Within rVV10, tetradymite (Te₂Bi₂S) (remark: without LO-TO splitting) is found to have an ω_max(Γ) of 183 cm^-1.
HP-Bi2O3 (P31c) (+1.6% biaxial strain in the (0001) plane) was studied in DFT (PBEsol) (remark: without LO-TO splitting), where its ω_max(Γ) equals 536 cm^-1.
Within DFT (r2SCAN), BaSrAg₂S₂Se (Cm) (1 GPa) (remark: without LO-TO splitting) is found to have an ω_max(Γ) of 258 cm^-1.
Within DFT (PBEsol), D022 TaAl₃ (I4/mmm) (remark: without LO-TO splitting) is found to have an ω_max(Γ) of 360 cm^-1.
Within DFT (PBEsol), IrPdSi (F-43m) (remark: without LO-TO splitting) is found to have an ω_max(Γ) of 366 cm^-1.
Within hybrid DFT (HSE06), CrB-type ScSi (5 GPa) (remark: without LO-TO splitting) is found to have an ω_max(Γ) of 427 cm^-1.
Within PET-OMAD-S (machine-learned potential), In2AsSb (P-4m2) (remark: without LO-TO splitting) is found to have an ω_max(Γ) of 198 cm^-1.
RbAlSe₂ (R-3m) was studied in BEEF-vdW (remark: without LO-TO splitting), where its ω_max(Γ) equals 336 cm^-1.
In the lab, Si (diamond, Fd-3m) shows a highest zone-centre phonon of 520.2 cm⁻¹ (single crystal, 298 K, Raman scattering). Within DFT (r2SCAN), Si (P2₁/m) (remark: without LO-TO splitting) is found to have an ω_max(Γ) of 555 cm^-1.
HfCu₄Ga (F-43m) was studied in HISS+SOC (remark: without LO-TO splitting), where its ω_max(Γ) equals 340 cm^-1.
MgZn₂PBr₃ (Pm) was studied in DFT (PBEsol) (remark: without LO-TO splitting), where its ω_max(Γ) equals 398 cm^-1.
ZnN6 (C2) (+1% uniaxial strain along [100]) was studied in DFT (PBEsol) (remark: without LO-TO splitting), where its ω_max(Γ) equals 2219 cm^-1.
Within rVV10, TaWSe₃Te (P3m1) ((0001) plane strained biaxially by +3%) (remark: without LO-TO splitting) is found to have an ω_max(Γ) of 260 cm^-1.
Within PET-MAD-S 1.6+D3(BJ) (machine-learned potential), YPdAs (F-43m) (remark: without LO-TO splitting) is found to have an ω_max(Γ) of 188 cm^-1.
Mg₄SiGeO₈ (F-43m) was studied in DFT (PBEsol) (remark: without LO-TO splitting), where its ω_max(Γ) equals 779 cm^-1.
Within DFT (r2SCAN), MgCd₃HgSe₅ (R3m) (remark: without LO-TO splitting) is found to have an ω_max(Γ) of 298 cm^-1.